Q: What does ωB97M-V//ωB97X-D3(BJ) give for the gas-phase ion-pair formation e⁻ + GeH2Ph → GeHPh⁺ + H⁻ + e⁻ (remark: not checked against measurements)?
A: The Eth (thermochemical, 0 K) is 9.49 eV.

Task: estimate the PBEsol ΔSCF on r2SCAN+rVV10 geometries result for a surface W atom (bonded to 10 W, and to C of the adsorbate; 0.1 Å above the adsorbate-free surface's top heavy atom; one of 3 alike) beside reacted AlMe2(OiPr) (split into C4H10AlO (on W) and CH3 (on W)) on clean W(110) (coverage 0.88 per nm²) (remark: its lab check passed, but had no case like this; other products may be lower).
Answer: binding energy of the W 4f7/2 photoemission line (zero at the Fermi level, calibrated using one measured line) 31.27 eV and W 4f7/2 binding energy shift relative to the substrate peak -0.13 eV

Task: estimate the HSE06 on r2SCAN geometries result for an O atom (bonded to 3 Ga; 2.55 Å from the defect) at interstitial H (charge -1; as H on metal; nearest metals In at 1.8 Å, Ga at 2.1 Å, Ga at 2.6 Å, Ga at 2.8 Å and Ga at 2.8 Å) in amorphous phase of InGaZnO4 (3 K/ps quench) (remark: such values missed their lab check; a learned potential made the glass; usually not the lowest form at this charge; includes a lasting rearrangement of the glass).
Answer: ¹⁷O C_Q 5.72 MHz

Task: estimate the RPBE on rescaled PBEsol geometries result for a large single-layer 2D island on the (100) terrace of Al (space group No. 225) (unreconstructed, Wulff shape at 0 K from the step along [010] and the step along [011]) (remark: the same calculation in r2SCAN+rVV10 missed its lab check; not converged with the slab's thickness or the k-mesh).
Answer: maximum-to-minimum width ratio of the island 1.41, proportion of the island's total edge length in steps running along [010] 0.0 % and proportion of the island's total edge length in steps running along [011] 100 %

Task: estimate the LDA result for polar orthorhombic (Pca21) ZrO2 with La on 12.5% of the cation sites and compensating vacancies on 3.12% of the O sites ((001) film at +2% biaxial strain, one quasi-random Zr28La4O62 cell, single domain, axis 1 the long one and 3 along the polarization as counted from fluorite) (remark: not checked against measurements; the polar phase is strongly distorted).
Answer: stiffness tensor element c11 244 GPa, stiffness tensor element c22 346 GPa, stiffness tensor element c33 336 GPa, stiffness tensor element c23 124 GPa, stiffness tensor element c13 80 GPa and stiffness tensor element c12 79 GPa

Task: estimate the PBEsol (partly with r2SCAN force constants) + T-matrix and Boltzmann transport result for V on Si's site in zinc-blende GeSi (space group F-43m) (ordered model, charge -1, 2 unpaired electrons, no free-carrier scattering) (remark: the same calculation in r2SCAN missed its lab check on dopants that give free carriers; leaves out scattering by the defect's spin or reorientation; from a small supercell, whose images affect the defect strongly; the real, disordered material conducts heat much less well).
Answer: κL at room temperature with 1 × 10¹⁷ defects/cm³ 108 W/(m·K), kL (300 K, defect conc. 1e18 cm⁻³) 104 W/(m·K), lattice heat conductivity for 1 × 10¹⁹ defects per cubic centimeter at room temperature 82.2 W/(m·K), κ_latt(300 K) at a defect concentration of 1×10²⁰ cm⁻³ 43.5 W/(m·K) and phononic thermal conductivity at room temperature with 1 × 10²¹ defects per cubic centimetre 16.9 W/(m·K)

Q: What does transition-state theory on ωB97M-V//r2SCAN+rVV10 give for the reaction O-H* + Ti(NMe2)4 → O-Ti(NMe2)3* + HNMe2 (Ti(NMe2)4 = tetrakis(dimethylamido)titanium) on methylated amorphous SiO2 (a model of SiOCH), with 2.8 Si-CH3 and 1.4 OH per nm² (1.45 nm² cell, gas at 10 Pa) (remark: r2SCAN+rVV10 missed its lab check on sticking probabilities; an upper limit; no saddle was found; one patch of a glass that a learned potential made; the slab may have a lower form)?
A: The log10 of net reaction events per site per second at 150 °C, disregarding competing reactions is 4.2, the log10 of net reaction events per site per second at 250 °C, disregarding competing reactions is 4.2, the log10 of net reaction events per site per second at 350 °C, disregarding competing reactions is 4.1 and the log10 of net reaction events per site per second at 450 °C, disregarding competing reactions is 4.1.

Q: What does optB88-vdW//rev-vdW-DF2 give for the reaction AlH3(N(CH3)3)* → AlH3* + N(CH3)3* on Al/Ni-terminated NiAl(110) precovered with 22.4 Ni per nm² (0.94 nm² cell) (remark: the same calculation in rev-vdW-DF2 missed its lab check on clean surfaces' barriers; the barrier may be far too high, as the path may not begin at the reactant's lowest pose; only an estimate, as no saddle converged; the clean surface's value is doubtful)?
A: The ΔEa,app (covered − clean), with gas-phase reference states is -0.97 eV.

Q: What does r2SCAN give for SiC (space group No. 186) (4H polytype, in shear on (11-22) along [11-2-3], other stresses relaxed)?
A: The stored elastic energy under 1.4% shear deformation is 1.2 meV per atom, the stored elastic energy under 3.5% shear deformation is 7.7 meV per atom, the stored elastic energy under 7% shear deformation is 31.4 meV per atom, the stored elastic energy under 10.5% shear deformation is 71.7 meV per atom, the stored elastic energy under 14% shear deformation is 129.3 meV per atom and the stored elastic energy under 17.5% shear deformation is 204.0 meV per atom.

Q: What does LAK + Boltzmann transport with a constant mean free path give for Cs5Hg19 (space group No. 87) (r2SCAN structure) (remark: not checked against measurements)?
A: The three-axis average of the transverse orbital MR at a field-mean free path product of 100 T nm is 6.8 %, the three-axis average of the transverse orbital MR at a field-mean free path product of 1000 T nm is 100 %, the longitudinal orbital magnetoresistance Δρ/ρ at Bℓ = 100 T nm, averaged over three axes is 2.6 % and the longitudinal orbital magnetoresistance Δρ/ρ at Bℓ = 1000 T nm, averaged over three axes is 28 %.

Q: What does ωB97M-V/SMD//B3LYP-D4 give for Si-Si bond cleavage by aqueous HF in the Si(GeH3)2(OH)-SiH3 cluster model of SiGe (3 further explicit waters, etchant at 1 mol/L, associative path) (remark: this method missed its lab check)?
A: The ΔG of the reactant complex vs. separated reactants (25 °C) is 20.3 kJ mol⁻¹, the ΔG(separated reactants → TS1) for Si-F formation with 2 H transfers at 25 °C is 60.2 kJ mol⁻¹, the ΔG of the adduct intermediate with respect to the separate reactants at 25 °C is 55.6 kJ mol⁻¹, the second transition-state free energy at 25 °C for silicon–silicon bond cleavage with 2 hydrogen transfers, referenced to infinitely separated reactants is 94.2 kJ mol⁻¹ and the ΔG of the product complex vs. separated reactants (25 °C) is -89.8 kJ mol⁻¹.

Q: What does CCSD(T)//ωB97X-D3(BJ) give for the gas-phase formation of W(HCOO)Cl5 and HCl from WCl6 and HCOOH by protonolysis (remark: the same calculation in ωB97M-V missed its lab check on activation energies; part of the path wasn't followed, so the barrier may be higher; its basis overbinds saddles with such heavy atoms, so the barrier is probably too low)?
A: The 298 K activation enthalpy for the singlet channel measured from the separated-reactant asymptote is 89.9 kJ mol⁻¹.

Q: What does r2SCAN+rVV10 give for the band of the O-H stretch of OH bonded to two Hf (4 modes per cell) at the reacting site before the step O-H* + HfCl4 → O-HfCl3* + HCl on hydroxylated m-HfO2(001) surface at a bridging OH coverage of 7.6 nm⁻² (1.1 nm² cell) (remark: such values missed their lab check in r2SCAN+rVV10)?
A: The intensity-weighted band centre (harmonic) is 3819 cm^-1, the anharmonic wavenumber estimated from a Morse potential is 3633 cm^-1 and the harmonic wavenumber after deuteration (H → D) is 2780 cm^-1.

Task: estimate the optB88-vdW//PBE0-D3(BJ) result for the gas-phase reaction AlH(CH3)Cl → AlHCl + CH3 (remark: not checked against measurements).
Answer: ΔH_rxn at 298 K 325.3 kJ mol⁻¹

Q: What does ωB97M-V/SMD//B3LYP-D4 give for the first intermediate in the aqueous cleavage of the Hf-O bond of Hf(OH)3-OZr(OH)3 (a cluster model of doped or mixed HfO2) by HF with H3O⁺ (3 further explicit waters, etchant at 1 mol/L, its parts already together, a path on which the metal first binds the new group; at this point: with the bond whole and a new group other than water on the metal)?
A: The Wiberg bond order between the central Hf and the leaving O is 0.90, the IAO partial charge of the central Hf is 1.75 e, the intrinsic atomic orbital (IAO) charge of the departing oxygen is -0.81 e and the Wiberg bond order of the new Hf–F bond is 0.64.

Task: estimate the r2SCAN result for interstitial B at the Σ7 (321)[-111] symmetric tilt grain boundary in CsCl-type RuAl (one solute atom per 1.00 nm²) (remark: not checked against measurements; the host has moments that may be an artifact).
Answer: Rice-Wang ΔW_sep per solute, most favorable free-surface site on either side of the fracture (< 0 embrittling) -0.21 eV, change in the Griffith work of interfacial separation due to the solute (most stable site on either fracture surface) -0.03 J/m² and surface segregation energy from an interstitial site in bulk RuAl, solute at its most stable site on either fracture surface (negative if bound) -1.69 eV

Task: estimate the HSE06 on r2SCAN geometries result for a Ga atom (bonded to 4 O; 3.40 Å from the defect) at an O vacancy holding one H (charge +1; as H on metal; the missing O was bonded to 2 In and 2 Zn; nearest metals Zn at 1.8 Å, Zn at 2.0 Å, In at 2.3 Å, In at 2.6 Å and Ga at 3.4 Å) in amorphous In-Ga-Zn-O (In:Ga:Zn = 2:1:1) (remark: such values missed their lab check; a learned potential made the glass).
Answer: nuclear quadrupole coupling constant C_Q of ⁷¹Ga -16.8 MHz

Task: estimate the PBE0-D3(BJ)//ωB97X-D3(BJ) result for the gas-phase dissociative electron attachment e⁻ + NtBu → (CH3)2CN + CH3⁻ (parent molecule: tert-butylnitrene) (remark: not checked against measurements).
Answer: Eth (thermochemical, 0 K) 0.87 eV

Q: What does HSE06 give for fluorine substituting for oxygen in amorphous indium gallium zinc oxide (In:Ga:Zn = 5:1:6) (at an O site originally bonded to Zn at 2.02 Å, In at 2.14 Å, Zn at 2.24 Å, In at 2.36 Å, Fermi level at the conduction band minimum, against ½F2 and ½O2) (remark: a learned potential made the glass; not checked against measurements; one site in one model; the ion has left its site, so it's more like an interstitial near a neutral vacancy)?
A: The defect formation energy E^f[X^q] for q = -1 is 0.03 eV.

Q: What does r2SCAN + Boltzmann transport give for bcc Mo(110) roughened by 0.25 monolayer of its own atoms on random lattice sites (mean of 2 samples, 112 Å² surface cell) (remark: this method missed its lab check)?
A: The non-specularity 1 − p of electron scattering (0 if specular) is 0.728, the Δρ·d per surface, thick-film limit, averaged over current directions is 7.67 μΩ cm nm, the excess resistivity × film thickness per surface, thick-film limit, for current flow along [001] is 9.07 μΩ cm nm and the excess resistivity × film thickness per surface, thick-film limit, for current flow along [1-10] is 6.27 μΩ cm nm.

Q: What does HSE06-D3(BJ)//r2SCAN+rVV10 give for Si2H6 adsorbed on a-Si3N4 surface bearing 4.3 NH2 groups and 4.3 NH groups per nm² (1.16 nm² cell) (remark: not checked against measurements; one patch of a glass that a learned potential made; the slab has a lower form)?
A: The molecular E_ads, negative for exothermic adsorption is -0.65 eV.

Q: What does HSE06 on r2SCAN geometries give for an O atom (bonded to 3 In and 1 Ga at 1.88 to 2.40 Å) in a-InGaO (In:Ga = 1:1) (defect-free, quenched sample 2) (remark: such values missed their lab check; a learned potential made the glass)?
A: The ¹⁷O C_Q is -2.30 MHz.

Task: estimate the rev-vdW-DF2 result for adsorbed Al(acac)(CH3) on ruthenium (0001) (acac: acetylacetonate).
Answer: adsorbate net charge from Bader charge analysis -0.09 e, work-function difference between the surface with and without the adsorbate, one adsorbate per 1.02 nm² -0.82 eV and harmonic ν_max of the adsorbate 3035 cm^-1

Task: estimate the PBEsol result for NbReSi (space group No. 46) (r2SCAN structure, axes c < a < b).
Answer: ballistic conductance per unit area across the (111) plane 0.230 ×10¹⁵ S/m²

Task: estimate the r2SCAN + spin-orbit coupling result for Au2Be (space group No. 139) (r2SCAN structure).
Answer: ballistic conductance per unit area across the (001) plane 0.792 ×10¹⁵ S/m², ballistic conductance per unit area across the (100) plane 0.834 ×10¹⁵ S/m², ballistic conductance per unit area across the (110) plane 0.808 ×10¹⁵ S/m², ballistic conductance per unit area across the (101) plane 0.823 ×10¹⁵ S/m² and ballistic conductance per unit area across the (111) plane 0.823 ×10¹⁵ S/m²

Task: estimate the r2SCAN+rVV10 result for Ti adatom on a free-standing 1T-HfS2 monolayer containing a single top-layer S vacancy (where it lands from above, in a periodic sheet of 47 atoms).
Answer: E_HOMO vs. vacuum level on the side with the atom -4.74 eV and LUMO energy referenced to vacuum at the atom-bearing face -4.58 eV

Q: What does transition-state theory on ωB97M-V//r2SCAN+rVV10 give for the reaction Si-H* + SiHCl3 → Si-SiHCl2* + HCl on Si(110), with one H on each top Si atom (1.25 nm² cell, gas at 10 Pa) (remark: r2SCAN+rVV10 missed its lab check on sticking probabilities; with estimated vibrations)?
A: The decadic logarithm of the rate coefficient in s⁻¹ for reaction out of the adsorbed state at 250 °C is -15.3.

Q: What does transition-state theory on HSE06-D3(BJ)//r2SCAN+rVV10 give for the reaction O-H* + Ru(C6H6)(chd) → O-Ru(chd)(C6H6·H)* (Ru(C6H6)(chd) = (benzene)(1,3-cyclohexadiene)ruthenium) on amorphous Ta2O5 with 4.7 OH per 100 Å² of surface (1.27 nm² cell, gas at 10 Pa) (remark: r2SCAN+rVV10 missed its lab check on sticking probabilities; a lower path may exist; one patch of a glass that a learned potential made; the product can fall back, so it assumes a further step that takes 1 s; the slab has a lower form; with estimated vibrations)?
A: The log10 of net reaction events per site per second at 150 °C, disregarding competing reactions is -11.3, the log10 of net reaction events per site per second at 250 °C, disregarding competing reactions is -10.2, the log10 of net reaction events per site per second at 350 °C, disregarding competing reactions is -10.9 and the log10 of net reaction events per site per second at 450 °C, disregarding competing reactions is -11.4.

Q: What does RPBE give for an N DB with three Ga back bonds near the SiO2/GaN interfaces on the polar faces (1.0 Å into the GaN from interface 2, the N face, (000-1), of GaN against SiO2, total charge 0, reaction: N• + H2 → N-H + H) (remark: one path at one site in one model; the reactants have a lower arrangement; not checked against measurements)?
A: The initial-state energy relative to the isolated neutral dangling bond and gas-phase H2 is 1.08 eV.

Q: What does r2SCAN+rVV10 give for one H2O molecule in organosilicate glass (SiCOH) with CH3/Si = 1/3 (Si30C10O55H30 model) (at one cell's bottleneck, centred 1.86 Å from the nearest atom of the undisturbed glass, closest contact H to O 1.91 Å, at the transition state) (remark: the glass is a bond-switching model)?
A: The harmonic vibrational frequency of the guest's highest mode with the glass atoms frozen is 3830 cm^-1, the 2nd highest harmonic eigenfrequency of the guest with the glass immobilised is 3730 cm^-1, the 3rd highest harmonic vibrational wavenumber of the guest in the rigid glass is 1650 cm^-1, the 4th highest harmonic frequency of the guest (host atoms fixed) is 470 cm^-1, the 5th highest harmonic frequency of the guest (host atoms fixed) is 280 cm^-1 and the 6th highest harmonic frequency of the guest (host atoms fixed) is 230 cm^-1.

Task: estimate the r2SCAN on r2SCAN+rVV10 geometries result for adsorbed atomic Cl on adsorbate-free (111) surface of CoSi2 with Si/Co/Si as its top three atomic layers (coverage 0.91 per nm²).
Answer: Φ (with adsorbate) 5.19 eV

Q: What does HSE06 on r2SCAN+rVV10 geometries give for a WSSe-on-WSe2 heterobilayer in AbA CaC registry (S-W-Se with S at the interface) (sites lettered from the bottom, anions in capitals, strained to a common lattice) (remark: not checked against measurements)?
A: The K-point valence band edge referenced to the upper vacuum level is -4.697 eV, the layer 1 character of the valence-band maximum (bottom layer = 1) is 100 %, the layer 2 character of the valence-band maximum (bottom layer = 1) is 0.00 %, the K-point conduction-band minimum (CBM) measured from the upper-surface vacuum level is -3.452 eV, the layer-projected weight of the conduction band minimum (CBM) on layer 1 from the bottom is 0.00 % and the layer-projected weight of the conduction band minimum (CBM) on layer 2 from the bottom is 100 %.